Q: What does DFT (r2SCAN) give for Y2Pt4In3Ge (space group P-4m2, tetragonal)?
A: The electrons per atom (filled shells, In 5p) is 2.2, the band centre from the Fermi level (filled shells, In 5p) is -3.44 eV, the electrons per atom (filled shells, Ge 4s) is 1.4, the band centre from the Fermi level (filled shells, Ge 4s) is -8.93 eV, the electrons per atom (filled shells, Ge 4p) is 2.9 and the band centre from the Fermi level (filled shells, Ge 4p) is -3.73 eV.

Q: What does DFT (r2SCAN) give for Ag4Au3 (space group C2/m)?
A: The mean Bader charge (Ag) is 0.15 e and the mean Bader charge (Au) is -0.19 e.

Q: What does r²SCAN+rVV10 give for RbCeCdTe3 (space group Cmcm, orthorhombic)?
A: The field gradient Vzz (Rb) is 0.54 ×10²¹ V/m², the field gradient's asymmetry (Rb) is 0.04, the quadrupole coupling size (Rb) is 1.73 MHz, the highest NQR line (Rb) is 0.865 MHz, the field gradient Vzz (Cd) is -5.51 ×10²¹ V/m² and the field gradient's asymmetry (Cd) is 0.29.

Task: estimate the DFT (r2SCAN) result for Hf2MnCo (space group Fm-3m, cubic).
Answer: reflectance (450 nm) 49 %, reflectance (550 nm) 48 %, reflectance (633 nm) 49 % and reflectance (650 nm) 49 %

Q: What does DFT (r2SCAN) give for Sc12Mg3Hf (space group P4/mmm, tetragonal)?
A: The states at the Fermi level is 0.94 per eV per atom.

Task: estimate the r²SCAN+rVV10 shifted to the HSE06 gap result for C10H16O2 (space group P2_1, monoclinic).
Answer: refractive index at 589 nm (nearly perpendicular to the ab plane) 1.61, refractive index at 589 nm (along b) 1.64 and refractive index at 589 nm (at 4° from a) 1.71

Q: What does DFT (r2SCAN) give for LaSn2 (space group Cmmm, orthorhombic) (remark: metallic, and in good metals electrons carry most of the heat)?
A: The electronic thermal conductivity by Wiedemann Franz at 300 K is 19 W/(m K), the bulk over shear modulus is 1.83, the longitudinal sound speed is 3.53 km/s, the transverse sound speed is 1.98 km/s, the mean sound speed is 2.21 km/s, the Debye temperature is 212 K and the minimum lattice thermal conductivity is 0.43 W/(m K).

Q: What does DFT (r2SCAN) give for Sr6AgIn5 (space group Cmmm, orthorhombic)?
A: The mean Bader charge (Sr) is 1.28 e, the mean Bader charge (Ag) is -1.22 e and the mean Bader charge (In) is -1.29 e.

Task: estimate the DFT (r2SCAN) result for YPd3Ga4 (space group P4/mmm, tetragonal).
Answer: interband ε2 (3 eV) 8.6 and interband ε2 (5 eV) 4.8

Task: estimate the DFT (r2SCAN) result for TiMnCu4In2 (space group P4/mmm).
Answer: reflectance (450 nm) 49 %, reflectance (550 nm) 47 %, reflectance (633 nm) 47 % and reflectance (650 nm) 47 %

Task: estimate the DFT (r2SCAN) result for Ta4Co3 (space group P6/mmm, hexagonal).
Answer: interband ε2 (3 eV) 23 and interband ε2 (5 eV) 8.6

Task: estimate the DFT (r2SCAN) result for La4CoSnBi (space group Cmcm, orthorhombic).
Answer: nearest neighbours (La–Co) 2.51 Å, nearest neighbours (La–Sn) 3.29 Å and nearest neighbours (La–Bi) 3.35 Å